First-principles data

1. oxygen vacancy in amorphous mixed In–Zn oxide, metal ratio In:Zn = 1:3, site-averaged (11 sites), O site coordinated by 1 In + 3 Zn: DFT-HSE06 (remark: a learned potential made the glass; not checked against measurements; the RPA puts such levels lower in energy; leaves out sites that trap nothing; some of its traps are shallow in r2SCAN, and may ionise in a larger cell) trap depth E_c − E_t (2+/0) -0.45 eV, E_C − ε(+2/0) after any downhill hop in each charge state -0.54 eV
2. interstitial oxygen in amorphous Ga2O3, where at net charge 0 the defect is a peroxide dumbbell, its two O ends bound to Ga at 2.07/2.08 Å and 1.92/1.96 Å respectively: HSE06 (relaxed in HSE06) (remark: a learned potential made the glass; not checked against measurements, and a related check on crystals missed; the RPA puts such levels lower in energy; one site in one model) trap depth E_c − E_t (0/2-) 1.51 eV
3. interstitial O in amorphous In-Zn oxide (In:Zn = 1:1), at a site where it rests at charge 0 as a peroxide ion, with O bonded to Zn at 2.02 Å, In at 2.24 Å, and O bonded to In at 2.19 Å, In at 2.32 Å: DFT-r2SCAN (remark: a learned potential made the glass; not checked against measurements, and a related check on crystals missed; a single hole may be bound too weakly; one site in one model; includes a lasting rearrangement of the glass) trap depth E_c − E_t (0/1-) -0.09 eV, trap depth E_c − E_t (1-/2-) 0.54 eV, trap level E_t − E_v (0/1-) 0.88 eV, trap level E_t − E_v (1-/2-) 0.24 eV
4. F on O's site in amorphous In-Ga-Zn oxide (In:Ga:Zn = 3:2:1), at an O site originally bonded to Ga at 1.89 Å, Zn at 1.94 Å, In at 2.18 Å, In at 2.49 Å: DFT-HSE06 (remark: a learned potential made the glass; not checked against measurements; one site in one model) trap depth E_c − E_t (1+/1-) -1.33 eV
5. peroxide O-O dimer (self-trapped holes, defect charge +2) in amorphous In-Zn-O (2:1 In:Zn), on atoms within a few Å of an O site at the VBM, initial O–Zn bond lengths 1.89, 1.90, 1.94 and 2.02 Å: DFT-r2SCAN (remark: a learned potential made the glass; not checked against measurements, and a related check on crystals missed; a single hole may be bound too weakly; one site in one model; includes a lasting rearrangement of the glass; a lower form of another sort isn't counted) trap depth E_c − E_t (2+/1+) 0.58 eV, trap level E_t − E_v (2+/1+) 0.31 eV
6. an O vacancy in amorphous In-Ga-Zn oxide (In:Ga:Zn = 1:2:1), 171-atom sample no. 6: HISS (remark: a learned potential made the glass; not checked against measurements) (+2/0) charge transition level below the conduction band minimum, between the most stable site of each charge state 0.26 eV
7. interstitial H in amorphous In-Ga-Zn oxide (In:Ga:Zn = 4:2:3), mean over samples: DD-PBE0 (remark: a learned potential made the glass; not checked against measurements) E_CBM − ε(+1/-1) for the lowest-energy site at each q (hydride only at q = -1) -0.59 eV
8. a-InGaZnO4 (cooled at 3 K/ps) with interstitial O, at a site where it rests at charge 0 as a peroxide ion, with O bonded to Ga at 2.06 Å, In at 2.37 Å, In at 2.44 Å, and O bonded to Ga at 1.86 Å, In at 2.44 Å: HSE06 (relaxed in HSE06) (remark: a learned potential made the glass; not checked against measurements, and a related check on crystals missed; the RPA puts such levels lower in energy; one site in one model; includes a lasting rearrangement of the glass) trap depth E_c − E_t (0/2-) 0.92 eV